Calculated properties

Within r²SCAN+rVV10, R-3c IrF3(10-14) on Ia-3 Lu2O3(110) is found to have a separation work of 3.06 J m⁻², a shortest interatomic distance across the interface of 1.97 Å and an interfacial dipole shift of 2.67 eV.
Within r²SCAN+rVV10, bilayer HfSeS (remark: this method failed a lab check: work of separation) is found to have an interfacial work of separation of 0.276 J m⁻².
P63/mmc BaAgSb(10-10) on P-4m2 CdZnTe2(100) [zincblende (110)] was studied in r²SCAN+rVV10, where its separation work equals 0.43 J m⁻², its shortest interatomic distance across the interface equals 2.68 Å and its interfacial dipole shift equals -0.64 eV.
MgPdF6(01-12) [R-3] deposited on AlN(11-20) [P63mc] was studied in r²SCAN+rVV10, where its separation work equals 2.05 J m⁻², its shortest interatomic distance across the interface equals 1.72 Å and its interfacial dipole shift equals 2.25 eV.